## cubic Ca3NSb (Pm-3m)
GGA-PBEsol results
compression modulus: 62 GPa